First-principles data

formula, symmetry, case, lab value, theory, remark, result
HfZrNb2Si2, I4mm, "bismuth at the silicon position (next to 4 Hf, 4 Nb and 1 Zr), 1-in-10 replacement", -, PBEsol, -, DOS near EF (about ±0.4 eV) 0.465 states/eV per atom
Mn2FeSn3, Cmmm, "cadmium at the tin position (site 1 of 2), 1-in-18 replacement", -, LDA, -, DOS near EF (about ±0.4 eV) 0.708 states/eV per atom; spin polarization P close to the Fermi level -30.34 %; total magnetization of the cell 38.69 μ_B; largest local spin magnetic moment μ_spin 2.555 μ_B
Sr2PtI, P21/m, -, -, HSE06, -, DOS near EF (about ±0.4 eV) 0.331 states/eV per atom
Y2Rh3Cu, R-3m, "silver at the copper position, 1-in-4 replacement", -, HSE06, -, DOS near EF (about ±0.4 eV) 0.564 states/eV per atom
Mo3Ir, Pm-3n, "lead at the iridium position, 25% Pb doping", -, HSE06, -, DOS near EF (about ±0.4 eV) 0.690 states/eV per atom
Sc2Zr2Ti3MnP4, Cmm2, -, -, r²SCAN, -, DOS near EF (about ±0.4 eV) 0.578 states/eV per atom; spin polarization P close to the Fermi level 0.71 %; largest local spin magnetic moment μ_spin 3.173 μ_B; excess enthalpy over a mechanical mixture of Pmm2 Sc2Zr3Ti3P4 and Pmm2 Sc2Ti3Mn3P4 -13.91 meV per atom
Ag9Zn2Al, P4/mmm, -, -, PBEsol, -, DOS near EF (about ±0.4 eV) 0.286 states/eV per atom
LaCu10In, Pmmm, "neutral vacant copper site (site 4 of 5), periodic cell with 24 atoms", -, optB88-vdW, -, DOS near EF (about ±0.4 eV) 0.413 states/eV per atom
Cr3GaHfSe8, R3m, "neutral fluorine interstitial defect, periodic cell with 26 atoms", -, PBEsol, "doubtful: the moment doesn't fit the electron count, so bands are partly filled on this k-mesh", DOS near EF (about ±0.4 eV) 0.203 states/eV per atom; spin polarization P close to the Fermi level 6.19 %; total magnetization of the cell 18.23 μ_B; largest local spin magnetic moment μ_spin 2.845 μ_B
AgCu2GaS4, I-42m, "As substituting for S, 1 in 16", -, HSE06, -, DOS near EF (about ±0.4 eV) 0.450 states/eV per atom
Co2Pt, Pnma, -, -, r2SCAN+rVV10, -, DOS near EF (about ±0.4 eV) 0.815 states/eV per atom; spin polarization P close to the Fermi level -70.76 %; largest local spin magnetic moment μ_spin 2.117 μ_B
FePd3, P63/mmc, -, "FePd3 (AuCu3 type, Pm-3m): ordered moment = 2.73 μB (for Fe, literature value, atomic order possibly incomplete)", HSE06, -, DOS near EF (about ±0.4 eV) 0.365 states/eV per atom; spin polarization P close to the Fermi level -36.61 %; largest local spin magnetic moment μ_spin 3.796 μ_B
TiMoB4, P6/mmm, "neutral vacant boron site, periodic cell with 24 atoms", -, PBEsol, -, DOS near EF (about ±0.4 eV) 0.303 states/eV per atom
Ag12In3Sn, Fmmm, "neutral Ag vacancy (next to 8 Ag and 4 In), 32-atom cell", -, r²SCAN, -, DOS near EF (about ±0.4 eV) 0.325 states/eV per atom
Sc5CSe4, I4/m, "bromine at the selenium position, 1-in-12 replacement", -, r²SCAN, -, DOS near EF (about ±0.4 eV) 0.483 states/eV per atom
Ca2Rh6B, Fm-3m, -, -, HISS, -, DOS near EF (about ±0.4 eV) 0.439 states/eV per atom
Mg3RuPd2Sn3, P-62m, "bismuth at the tin position, 1-in-9 replacement", -, HSE06, -, DOS near EF (about ±0.4 eV) 0.326 states/eV per atom
TaNbMo2, P4/mmm, "tungsten at the molybdenum position, 25% W doping", -, vdW-DF3-opt1, -, DOS near EF (about ±0.4 eV) 0.710 states/eV per atom
Zr5Ru6Al, Immm, "neutral ruthenium-on-zirconium antisite (site 3 of 3), periodic cell with 24 atoms", -, r²SCAN, -, DOS near EF (about ±0.4 eV) 0.455 states/eV per atom
PtNi2, C2/m, "cobalt at the nickel position (next to 8 Ni and 4 Pt), 1-in-24 replacement", -, PBEsol, -, DOS near EF (about ±0.4 eV) 1.466 states/eV per atom; spin polarization P close to the Fermi level -46.39 %; total magnetization of the cell 21.32 μ_B; largest local spin magnetic moment μ_spin 1.896 μ_B
Mn8In, I4/mmm, -, -, BEEF-vdW, -, DOS near EF (about ±0.4 eV) 1.283 states/eV per atom
Sn3C5, P-43m, -, -, revTPSS, -, DOS near EF (about ±0.4 eV) 0.310 states/eV per atom
TaRhCu4, F-43m, "neutral copper-on-tantalum antisite, periodic cell with 24 atoms", -, PBEsol, -, DOS near EF (about ±0.4 eV) 0.510 states/eV per atom
Cu2Sn, P4/nmm, "gallium at the tin position, 1-in-8 replacement", -, PBEsol, -, DOS near EF (about ±0.4 eV) 0.317 states/eV per atom